Computed values

Compound  Case  Theory  Remark  Bader charge of the reacting Zr atom at the transition state [e]  Bader charge of the reacting O atom at the transition state [e]  Bader charge of the reacting C atom at the transition state [e]  Bader charge of the reacting F atom at the transition state [e]
pristine (-111) facet of monoclinic-phase ZrO2  etch step CH2F2(g) → CH2F (on 1 O) + F (on 1 Zr) (CH2F2 breaking its C-F bond), 1.33 nm² surface cell  r2SCAN+rVV10  charges from the smooth valence density  2.69  -1.20  0.85  -0.69